DFT results

Crystal	Case	Method	Remark	log10(rate on oxidised TiN / rate on SiO2) at 150 °C	log10(rate on oxidised TiN / rate on SiO2) at 250 °C	log10(rate on oxidised TiN / rate on SiO2) at 350 °C
TiN(111) with a full O layer on the sites of the next N layer and one third of the O terminated by H, versus amorphous SiO2 (4.1 OH/nm²)	initial uptake of bis(cyclopentadienyl)ruthenium with no inhibitor, precursor pressure of 10 Pa	transition-state theory on rev-vdW-DF2//r²SCAN+rVV10 (no better than guessing on published processes)	this method missed its lab check on sticking probabilities; first steps on ideal surfaces, not a film's selectivity; one patch of a glass that a learned potential made; the slab has a lower form; this approach missed its lab check on selectivity; uptake on oxidised TiN may be too low	-4.4	-4.4	-4.3